## K4TlCl5 (Immm)
r²SCAN+rVV10 results
nearest-neighbour K–Cl distance: 3.10 Å
nearest-neighbour Tl–Cl distance: 3.13 Å